First-principles data

At the r2SCAN level, Au2 Ga1 Gd2 Sb1 (No. 187) shows a magnetization M of 2.40 μB per atom. At the PBEsol level, Al1 As1 Bi1 In1 (No. 25) ((100) biaxial strain, ε = -2%) shows an E_strain of 7.288 meV/atom and an average in-plane stress (tensile positive) of -1.917 GPa. According to HSE06@PBE, SnHfO3 (I4/m) has a calculated E_g of 2.41 eV. According to PBEsol, a sheet of WSeTe (remark: doubtful) has an ionization energy of 5.33 eV. At the r2SCAN level, perovskite RbMnF3 shows a volume of 15.1 Å³ per atom. According to optB88-vdW, fcc Ir has a N(E) within ~0.2 eV of E_F of 0.972 states/eV per atom and an average Fermi velocity of 7.646 10⁵ m/s. At the PBE level, In3Al2P5 (R3m) shows a volume of 24.1 Å³ per atom. At the PBE+U level, Co1 Mn1 O8 Tl3 (No. 11) shows a heat of formation of -1.02 eV per atom.